First-principles data

When the N-H pair (N(O)–H(i)) in baddeleyite-type hafnia (charge -1, spin 1/2, on the O site with 3 Hf at a mean 2.08 Å, about C1 symmetry, nucleus: Hf with 7 O at 2.06 to 2.24 Å, 3.38 Å from the atom with the most spin) is calculated with PBEsol on HSE06 geometries (remark: hardly checked against measurements for such a metal; this charge is never the stable one; the orbital term is left out, and may be large; the isotropic part lacks core polarization), the ¹⁷⁷Hf isotropic hyperfine parameter a_iso is 16.9 MHz and the ¹⁷⁷Hf anisotropic hyperfine parameter b (A∥ = a + 2b) is -1.09 MHz.